Calculated properties

Al-Zr-Sr-Y-O-N glass (cation ratio Al:Zr:Sr:Y = 54:20:16:10, N/(N+O) = 0.44) | DFT-r2SCAN (remark: a learned potential made the glass) | εs 14.321
amorphous Hf59Al41 oxide | DFT-r2SCAN (remark: a learned potential made the glass) | εs 17.254
silicon germanium oxide glass (Si0.86Ge0.14O2) | DFT-r2SCAN (remark: a learned potential made the glass) | εs 4.062
amorphous Al50Y39Hf11 oxide | DFT-r2SCAN (remark: a learned potential made the glass) | εs 14.421
Ge–Sb–Te–Se glass (29 at.% Ge, 17 at.% Sb, 24 at.% Te and 30 at.% Se) | DFT-r2SCAN (remark: a learned potential made the glass) | εs 29.202
Ge–Sb–Se glass (10 at.% Ge, 29 at.% Sb and 61 at.% Se) | DFT-r2SCAN (remark: a learned potential made the glass) | εs 20.712
HfZrAlOx glass (Hf:Zr:Al = 39:32:29) | DFT-r2SCAN (remark: a learned potential made the glass) | εs 16.440
amorphous Sb22Ge8S70 | DFT-r2SCAN (remark: a learned potential made the glass) | εs 12.253
Si-Al-O-N glass (cation ratio Si:Al = 82:18, N/(N+O) = 0.23) | DFT-r2SCAN (remark: a learned potential made the glass) | εs 5.238
SiZrBOx glass (Si:Zr:B = 74:21:5) | DFT-r2SCAN (remark: a learned potential made the glass) | εs 5.887
amorphous Si76N24 at 2.386 g/cm³ | DFT-r2SCAN (remark: a learned potential made the glass) | εs 13.042
amorphous Ta64Y31Ti5 oxide | DFT-r2SCAN (remark: a learned potential made the glass) | εs 17.268
SiTiBOx glass (Si:Ti:B = 63:25:12) | DFT-r2SCAN (remark: a learned potential made the glass) | εs 4.995
AlSiTiHfOx glass (Al:Si:Ti:Hf = 32:25:23:20) | DFT-r2SCAN (remark: a learned potential made the glass) | εs 11.314
AlZrBaOx glass (Al:Zr:Ba = 50:35:15) | DFT-r2SCAN (remark: a learned potential made the glass) | εs 14.334
InZnAlSnOx glass (In:Zn:Al:Sn = 47:30:12:11) | DFT-r2SCAN (remark: a learned potential made the glass) | εs 13.972
LaSiTaAlOx glass (La:Si:Ta:Al = 69:14:12:5) | DFT-r2SCAN (remark: a learned potential made the glass) | εs 22.360
HfTiAlLaOx glass (Hf:Ti:Al:La = 48:22:15:15) | DFT-r2SCAN (remark: a learned potential made the glass) | εs 19.514
Ge–Si–Te glass (17 at.% Ge, 21 at.% Si and 62 at.% Te) | DFT-r2SCAN (remark: a learned potential made the glass) | εs 17.326
amorphous Si46Ge32Al22 oxide | DFT-r2SCAN (remark: a learned potential made the glass) | εs 4.814
SiSrGeOx glass (Si:Sr:Ge = 66:21:13) | DFT-r2SCAN (remark: a learned potential made the glass) | εs 6.463
SiBOx glass (Si:B = 52:48) | DFT-r2SCAN (remark: a learned potential made the glass) | εs 3.611
hafnium zirconium titanium oxide glass (Zr/(Hf+Zr+Ti) = 0.21, Ti/(Hf+Zr+Ti) = 0.05) | DFT-r2SCAN (remark: a learned potential made the glass) | εs 20.451
SiC glass (atomic ratio Si:C = 42:58, 2.582 g/cm3) | DFT-r2SCAN (remark: a learned potential made the glass) | εs 12.142